Calculated properties

BeGa2SiN4 (I-4) by r²SCAN => mean atomic volume 9.8 Å³/atom
Sr2Pd6Si(20-25) slab (No. 166) by r²SCAN => WF 3.73 eV
Li3Ti4Cl11 (No. 143) by rev-vdW-DF2 => net spin moment 0.00 μB per atom
TiPd8(100) slab (No. 139), slab: large by r²SCAN => O adsorption energy (r2SCAN) -0.36 eV
LaNiBH (No. 129) by r²SCAN => net spin moment 0.00 μB per atom
Cs12Ag6Bi5ICl36 (C2/m) by HSEsol => calculated bandgap energy 1.82 eV
VO[BO2F(OH)] (No. 2) by r²SCAN+U+rVV10 => mean atomic volume 11.5 Å³/atom
K2Na2Bi2Si2O7(CO3)2 (No. 5) by r²SCAN+rVV10 => electron density-of-states effective mass 0.93 mₑ, hole DOS mass 3.09 mₑ, minimum interband spacing to the next-higher band over near-edge electron states 0.22 eV, smallest principal value of the conduction-band effective mass tensor 0.82 mₑ, m*e along the heaviest axis 1.14 mₑ, energy separation between the CBM and the opposite-spin conduction band edge 0.00 eV
Na2PdSe2 (No. 36) by r²SCAN+rVV10 => calculated lowest direct bandgap 1.40 eV
Fe2O3 (No. 60) by HSE => net spin moment 0.00 μB per atom; vs lab value: Fe2O3 (γ, Fd-3m): saturation moment per atom = 0.49 μB (approximate)
BaFe4B4 (No. 86) by GGA-PBEsol => shear elastic modulus 115 GPa, modulus of elasticity 284 GPa
PdS2(112) slab (No. 15) by r²SCAN+rVV10 (remark: may be polar) => E_surf 0.98 J/m^2
Na9CaZr24N36 (P-1) by r²SCAN => net spin moment 0.00 μB per atom
K12BaY13BiS25 (No. 1) by HSE => calculated E_gap with SO coupling 1.44 eV
NaBiTeS (No. 216) by HSE => calculated lowest direct bandgap 2.15 eV, calculated E_gap with SO coupling 1.25 eV
PbSn3Te4 (Pm-3m) by r²SCAN+rVV10 => heat of formation -0.33 eV atom⁻¹
LiBeGa3As4 (No. 23) by r²SCAN => heat of formation -0.45 eV atom⁻¹
MgBeH4 (Pnma) by r²SCAN => heat of formation -0.17 eV atom⁻¹
MoTeO6 (No. 14) by r²SCAN => bulk modulus B 80 GPa
W18TcS35 (No. 156) by r²SCAN+rVV10 (remark: the magnetic order is undecided) => net spin moment 0.06 μB per atom
Cd3TeSe2 (No. 43) by derived from HSE06, and from the study of doping limits (r²SCAN+rVV10, against HSE06's band edges) => doping-limit window width 2.21 eV
β-Y2Si2O7 (C2/m), (20-1) surface by r²SCAN => E_surf 1.24 J/m^2
BiF5 (No. 62) by r²SCAN+rVV10 => shear elastic modulus 15 GPa, modulus of elasticity 35 GPa
Ir2Ga2Ge (No. 164) by r²SCAN => net spin moment 0.00 μB per atom
Sr3GeO5 (No. 130) by r²SCAN => mass per unit volume 4.96 g/cm³, E_compound − E_competing phases 6 meV per atom, cohesive energy of the solid 5.40 eV atom⁻¹
Nb4Pd7Mo8Se8S16 (No. 160) by r²SCAN => bulk modulus B 87 GPa
Zr2Ti3N6 (No. 2) by r²SCAN => mass per unit volume 5.54 g/cm³, E_compound − E_competing phases 115 meV per atom, cohesive energy of the solid 6.66 eV atom⁻¹, density of states at the Fermi level 0.23 per eV per atom
ordered GaSb0.1P0.9 (No. 8) by r²SCAN+rVV10 => net spin moment 0.00 μB per atom
BaFe6Co6Sn6 (No. 147) by r²SCAN => mean atomic volume 17.8 Å³/atom
TbNiIn(20-21) slab (No. 189), nonmagnetic calculation by r²SCAN => E_surf 1.25 J/m^2
MnBrCl (No. 59) by r²SCAN+rVV10 => bulk modulus B 18 GPa
ordered Mg0.8Cd0.2O (No. 87) by a learned potential, on a structure that the potential relaxed and DFT didn't => MLIP-relaxed volume (no DFT relaxation) 10.00 Å³/atom, ΔEf with both energy and relaxation from an ML potential instead of DFT -2.688 eV atom⁻¹, energy relative to competing phases from a machine-learning potential, on a geometry optimized with the potential but not with DFT 73 meV per atom